When Ru$_5$CuAl$_6$ (No. 12) is calculated with DFT (r2SCAN), the lattice parameter a is 7.342 Å, the b-axis lattice constant is 12.54 Å and the lattice parameter c is 4.192 Å.
When ordered Hf$_{0.25}$Zr$_{0.75}$S$_{1.5}$Se$_{0.5}$ (No. 1) is calculated with r2SCAN+D3(BJ), the lattice parameter a is 3.689 Å, the b-axis lattice constant is 6.384 Å and the lattice parameter c is 12.47 Å.
When the Sb$_\text{Pt}$ defect (site 1 of 2) in TiSn$_2$Pt$_2$Se$_{10}$ (No. 156) (1 of 6 replaced) is calculated with r2SCAN+rVV10, the lattice parameter a is 3.739 Å, the lattice parameter c is 29.55 Å, the average bond length at the dopant site (6 nearest neighbors) is 2.713 Å and the lattice volume change on a per-atom basis is 1.820 %.
We ran DFT (r2SCAN) on Co substituting for Zn (6-fold site) in Ti3Zn3N (Fd-3m) (1 in 12) and found that its lattice parameter a is 11.35 Å, its average bond length at the dopant site (6 nearest neighbors) is 2.422 Å and its lattice volume change on a per-atom basis is -1.239 %.
When the S$_\text{Cl}$ defect in Tl$_2$TiFCl$_4$ (No. 123) (1 of 16 replaced) is calculated with hybrid DFT (HSE06), the lattice parameter a is 7.588 Å, the lattice parameter c is 3.955 Å, the average distance from the dopant atom to the nearest neighboring atom is 2.147 Å and the lattice volume change on a per-atom basis is -0.531 %.
When In$_3$BiTe$_4$ (No. 139) is calculated with DFT (r2SCAN), the lattice parameter a is 6.306 Å and the lattice parameter c is 12.75 Å.
When a thin film exposing the (100) face of LaAuInGa$_2$ (thickness ≈ 9 Å, indexed as {100} in the underlying tetragonal cell) is calculated with DFT (PBEsol), the lattice parameter a is 4.463 Å, the b-axis lattice constant is 11.14 Å, the mean nearest-neighbour (NN) spacing is 2.732 Å and the separation of the outermost nuclei along the surface normal is 7.155 Å.
When the Zr$_\text{Ag}$ defect in chalcopyrite silver aluminium selenide (1 of 10 replaced) is calculated with DFT (r2SCAN), the lattice parameter a is 6.028 Å, the lattice parameter c is 10.99 Å, the average bond length at the dopant site (4 nearest neighbors) is 2.706 Å and the lattice volume change on a per-atom basis is 1.444 %.
We ran rVV10 on Sn3Ge2Se10 (P-3m1) and found that its lattice parameter a is 3.903 Å and its lattice parameter c is 28.95 Å.
We ran DFT (r2SCAN) on the W$_\text{Zr}$ defect in ZrNi$_2$Al$_5$ (No. 139) (1 of 5 replaced) and found that its lattice parameter a is 3.976 Å, its lattice parameter c is 14.38 Å, its average bond length at the dopant site (12 nearest neighbors) is 2.850 Å and its lattice volume change on a per-atom basis is -1.774 %.
We ran DFT (r2SCAN) on the Ba$_\text{Cs}$ defect in Cs$_2$MoCl$_4$Br$_2$ (No. 139) (1 of 8 replaced) and found that its lattice parameter a is 7.369 Å, its lattice parameter c is 10.60 Å, its average bond length at the dopant site (12 nearest neighbors) is 3.546 Å and its lattice volume change on a per-atom basis is -2.880 %.
When MgCdZnS$_3$ (No. 44) is calculated with DFT (PBEsol), the lattice parameter a is 3.954 Å, the b-axis lattice constant is 3.959 Å, the lattice parameter c is 16.93 Å, the ρ$_{calc}$ is 3.737 g/cm³, the mean nearest-neighbour (NN) spacing is 2.403 Å and the mean bond length at the S site for 4-fold coordination is 2.432 Å.
When the Ni$_\text{Au}$ defect in Ba$_2$Au (No. 164) (1 of 9 replaced) is calculated with DFT (r2SCAN), the lattice parameter a is 4.733 Å, the lattice parameter c is 7.692 Å, the average bond length at the dopant site (6 nearest neighbors) is 3.114 Å and the lattice volume change on a per-atom basis is -1.478 %.
When CoAg$_2$Cu (No. 25) is calculated with DFT (r2SCAN) (remark: doubtful: the cells may be in different spin or electronic states, so their differences needn't come from the stated change), the lattice parameter a is 2.690 Å, the b-axis lattice constant is 4.521 Å and the lattice parameter c is 4.789 Å.
We ran DFT (r2SCAN) on Ca substituting for Ba in Ba6IrPt2 (R-3) (1 in 24) and found that its lattice parameter a is 7.825 Å, its lattice parameter c is 22.31 Å, its average bond length at the dopant site (3 nearest neighbors) is 2.927 Å and its lattice volume change on a per-atom basis is -1.368 %.
When Tl$_{11}$HgNb$_4$S$_{16}$ (No. 119) is calculated with DFT (PBEsol), the lattice parameter a is 10.75 Å and the lattice parameter c is 14.85 Å.
When O substituting for N (6-fold site) in Mg3N2 (P63/mmc) (1 in 28) is calculated with DFT (r2SCAN), the lattice parameter a is 3.461 Å, the lattice parameter c is 12.16 Å, the average bond length at the dopant site (6 nearest neighbors) is 2.283 Å and the lattice volume change on a per-atom basis is 0.800 %.
We ran DFT (r2SCAN) on MgScGa (F-43m) and found that its lattice parameter a is 6.444 Å, its ρ$_{calc}$ is 3.449 g/cm³, its mean nearest-neighbour (NN) spacing is 2.791 Å and its minimum nearest-neighbour distance is 2.791 Å.
We ran hybrid DFT (HSE06) on Mg$_4$Sc$_4$Sn$_4$PN$_{11}$ (No. 1) (far configuration) and found that its lattice parameter a is 8.132 Å, its b-axis lattice constant is 8.160 Å, its lattice parameter c is 10.67 Å and its closest separation of the P atom pair is 5.460 Å.
When CrAl (Pnma) is calculated with DFT (PBEsol), the lattice parameter a is 8.480 Å, the b-axis lattice constant is 4.117 Å and the lattice parameter c is 5.790 Å.
When the Ag$_\text{Ni}$ defect (8-fold site) in Ni$_3$Sb$_2$As$_2$ (No. 14) (1 of 12 replaced) is calculated with DFT (r2SCAN), the lattice parameter a is 6.163 Å, the b-axis lattice constant is 6.441 Å, the lattice parameter c is 6.428 Å, the average bond length at the dopant site (8 nearest neighbors) is 2.711 Å and the lattice volume change on a per-atom basis is 2.565 %.
We ran hybrid DFT (HSE06) on the Al$_\text{Ga}$ defect (site 3 of 3) in ordered In$_{0.125}$Ga$_{0.875}$Sb (No. 42) (7.14% Al substitution) and found that its lattice parameter a is 8.767 Å, its b-axis lattice constant is 17.51 Å, its lattice parameter c is 12.36 Å, its average bond length at the dopant site (4 nearest neighbors) is 2.667 Å and its lattice volume change on a per-atom basis is 0.040 %.
We ran DFT (r2SCAN) on the Br$_\text{Cu}$ defect in rhombohedral LaCuO$_3$ (1 of 8 replaced) and found that its lattice parameter a is 5.524 Å, its lattice parameter c is 13.41 Å, its average bond length at the dopant site (6 nearest neighbors) is 1.866 Å and its lattice volume change on a per-atom basis is 3.143 %.
When SrB2PtO6 (R-3) is calculated with DFT (r2SCAN), the lattice parameter a is 4.860 Å and the lattice parameter c is 16.91 Å.
We ran DFT (PBEsol) on the Cd$_\text{Al}$ defect (site 4 of 5) in Ca$_2$AgAl$_7$ (No. 21) (1 of 21 replaced) and found that its lattice parameter a is 5.952 Å, its b-axis lattice constant is 5.976 Å, its lattice parameter c is 11.51 Å, its average bond length at the dopant site (5 nearest neighbors) is 2.691 Å and its lattice volume change on a per-atom basis is 0.458 %.
When the Cu$_\text{Au}$ defect (8-fold site) in Ba$_3$Au$_8$Sn$_3$ (No. 12) (6.25% Cu substitution) is calculated with DFT (r2SCAN), the lattice parameter a is 17.70 Å, the b-axis lattice constant is 4.679 Å, the lattice parameter c is 10.05 Å, the average bond length at the dopant site (8 nearest neighbors) is 2.902 Å and the lattice volume change on a per-atom basis is -0.647 %.
We ran DFT (r2SCAN) on KAuH3 (I4/mmm) and found that its lattice parameter a is 5.813 Å and its lattice parameter c is 8.478 Å.
When N substituting for S (site 1 of 6) in Hg2Zn5S6Se (Cm) (8.33% N) is calculated with DFT (r2SCAN), the lattice parameter a is 12.95 Å, the b-axis lattice constant is 3.812 Å, the lattice parameter c is 11.88 Å, the average bond length at the dopant site (4 nearest neighbors) is 2.009 Å and the lattice volume change on a per-atom basis is -3.540 %.
When Mn substituting for Co in PdCoGe (P-62m) (1 in 9) is calculated with DFT (r2SCAN) (remark: not the ground state; doubtful: the cells may differ in a second way, such as a distortion that only some of them made, so their differences needn't come from the stated change), the lattice parameter a is 6.847 Å, the lattice parameter c is 3.024 Å, the average bond length at the dopant site (13 nearest neighbors) is 2.791 Å and the lattice volume change on a per-atom basis is 0.898 %.
We ran DFT (r2SCAN) on LiAgGa$_2$S$_4$ (No. 82) and found that its lattice parameter a is 5.666 Å and its lattice parameter c is 10.34 Å.
When the Mo$_\text{Nb}$ defect (site 2 of 2) in MgGeNb$_2$O$_8$ (No. 8) (1 of 8 replaced) is calculated with DFT (r2SCAN), the lattice parameter a is 12.43 Å, the b-axis lattice constant is 3.825 Å, the lattice parameter c is 6.577 Å, the average bond length at the dopant site (6 nearest neighbors) is 1.986 Å and the lattice volume change on a per-atom basis is -0.217 %.
We ran DFT (r2SCAN) on the Mg$_\text{Mn}$ defect in L10 MnPd (1 of 16 replaced) and found that its lattice parameter a is 2.912 Å, its lattice parameter c is 3.523 Å, its average bond length at the dopant site (12 nearest neighbors) is 2.791 Å and its lattice volume change on a per-atom basis is 0.356 %.